Formula, Symmetry, Case, Theory, Remark, Result
RuNi6Zn, P4/mmm, "neutral Ni vacancy (next to 8 Ni, 2 Ru and 2 Zn), 32-atom cell", r2SCAN, -, density of states within about 0.4 eV of the Fermi level 0.772 states/eV per atom; spin polarisation near the Fermi level -32.54 %; net spin moment of the cell 20.7 μB; largest spin moment on one atom 1.670 μB
ordered W0.6Mo0.4S2, Cm, "ultrathin sheet, 2-layer stack", rVV10, -, cleavage energy 0.48 J/m²
NaCl-type indium monotelluride, -, -, r2SCAN, -, density of states within about 0.4 eV of the Fermi level 0.433 states/eV per atom
Cu2S3Si(100) surface, Cmc2_1, thickness t = 5.4 Å, HSE06, -, surface energy 0.20 J/m²
NiPdPt6, P4/mmm, "neutral Pt vacancy (V(Pt)) (next to 4 Ni and 8 Pt), supercell of 32 atoms", PBEsol, -, density of states within about 0.4 eV of the Fermi level 1.409 states/eV per atom; spin polarisation near the Fermi level -16.54 %; net spin moment of the cell 6.905 μB; largest spin moment on one atom 0.826 μB
CuRh3Ti2, -, "thin film exposing the (10-10) face, thickness ≈ 7 Å, indexed as {211} in the underlying cubic cell, Mn substituted for the outermost Cu", BEEF-vdW, -, density of states within about 0.2 eV of the Fermi level 0.857 states/eV per atom; spin polarisation near the Fermi level -10.19 %; largest spin moment on one atom 3.967 μB
Ge2IrLaMg, I-4m2, -, SevenNet-0 (machine-learned potential), -, bulk modulus 102 GPa
Mo3VSe4Te4, P3m1, "neutral Mo vacancy (site 1 of 3), 36-atom cell", PBEsol+DMFT, -, largest lasting moment of a d shell in the paramagnet 0.679 μB; largest instantaneous moment of a d shell 1.945 μB
CoGa2Ti6, P-62m, -, r2SCAN, -, density of states within about 0.4 eV of the Fermi level 1.101 states/eV per atom
AlGa3S2Se2Te2, P1, -, r2SCAN, -, formation energy -0.74 eV per atom
CaNbPd6, P4/mmm, "neutral Pd vacancy (V(Pd)) (next to 2 Ca, 2 Nb and 8 Pd), 32-atom cell, μi = μi(pure element)", AM05, doubtful: it includes the strain energy of another functional's geometry, formation energy 2.07 eV
BrCl2Tl, Cm, "ultrathin sheet, 1-layer slab", HSE06+D3, doubtful, ionization energy 8.36 eV
FeNi4Pd(100) surface, C2/m, thickness t = 11.3 Å, HSEsol, doubtful: it includes the strain energy of another functional's geometry, surface energy 2.09 J/m²
Al4NP3, Cm, "O substituting for N, 25% O", r2SCAN, -, lattice constant a 12.12 Å; lattice constant b 3.752 Å; lattice constant c 6.356 Å; change in volume per atom 1.395 %
PdRhSc2, P4/mmm, "Ni substituting for Pd (Ni(Pd)), 1 in every 8 substituted", LDA, -, density of states within about 0.4 eV of the Fermi level 0.626 states/eV per atom
BCo6Ta2(111) surface, Fm-3m, thickness t = 12.7 Å, PBEsol, -, density of states within about 0.2 eV of the Fermi level 0.627 states/eV per atom; spin polarisation near the Fermi level -46.53 %; largest spin moment on one atom 0.328 μB
Fe3Al (triiron aluminide), Immm, -, PBEsol, -, transverse speed of sound in a polycrystal 3.472 km/s; elastic Debye temperature 514.0 K
C6Si4TaTi, P3m1, "neutral Ti vacancy (V(Ti)), supercell of 48 atoms", HSE06, -, density of states within about 0.4 eV of the Fermi level 0.181 states/eV per atom
La2CrGa6, Fm-3m, "(110) surface, 9.4 Å film", HSE06, not the ground state, density of states within about 0.2 eV of the Fermi level 0.363 states/eV per atom; spin polarisation near the Fermi level -7.70 %; largest spin moment on one atom 3.920 μB
AlFeGe, P4_2/mmc, -, SOGGA, -, density of states within about 0.4 eV of the Fermi level 0.695 states/eV per atom
Hf8C4N, R-3m, "O substituting for C (site 1 of 2), 1 in 8", HSE06, doubtful: it includes the strain energy of another functional's geometry, substitution energy -3.05 eV
ordered Ta2W0.5Mo2.5, P4/mmm, -, HSE06, -, calculated band gap 0.00 eV
Au3InSb2, Cmcm, -, PET-OMat-S (machine-learned potential), -, volume 24.1 Å³ per atom
Cd3MgSe2Te2, Cmm2, "Al substituting for Cd (Al(Cd)) (site 1 of 2), 1 in every 12 substituted", HSE06, -, calculated widest gap near the Fermi level 1.583 eV; calculated gap between filled and empty levels 0.000 eV
FeGeNi2O6, R3, "Sb substituting for Ge (Sb(Ge)), 1 in every 4 substituted", PBEsol, doubtful, density of states within about 0.4 eV of the Fermi level 0.410 states/eV per atom; spin polarisation near the Fermi level -33.68 %; net spin moment of the cell 22.98 μB; largest spin moment on one atom 3.696 μB
YF3 (yttrium fluoride), P-3c1, "(0001) surface plane, thickness t = 10.4 Å", LDA, -, ionization energy 9.11 eV
AuMgSr2, -, "thin film exposing the (110) face, approximately 8 Å thick, indexed in the ordered unit cell, with Cu on the outermost Au sites", HSE06, doubtful, density of states within about 0.2 eV of the Fermi level 0.727 states/eV per atom
MgCd2STe2, Cm, "I substituting for Te (next to 2 Cd and 2 Mg), 1 in 12", r2SCAN, -, lattice constant a 14.70 Å; lattice constant b 4.508 Å; lattice constant c 6.269 Å; mean distance from the doped site to its 4 nearest neighbours 3.056 Å; change in volume per atom 1.378 %
Al2Au2Sr, -, "thin film exposing the (100) face, approximately 9 Å thick, indexed in the ordered unit cell, with Ge on the outermost Al sites", PBEsol, -, work function 3.98 eV
Fe4IrCoSi2, P-4m2, -, r2SCAN, -, density of states within about 0.4 eV of the Fermi level 0.397 states/eV per atom; spin polarisation near the Fermi level 6.41 %; largest spin moment on one atom 2.889 μB
La2RuZn3, R-3m, "neutral La antisite on the Ru site (La(Ru)), supercell of 24 atoms", PBEsol, -, density of states within about 0.4 eV of the Fermi level 0.722 states/eV per atom
Co5Pt2Rh, I4/mmm, "neutral Rh vacancy (V(Rh)), supercell of 32 atoms", PBEsol, -, density of states within about 0.4 eV of the Fermi level 1.274 states/eV per atom; spin polarisation near the Fermi level -48.28 %; net spin moment of the cell 40.36 μB; largest spin moment on one atom 1.856 μB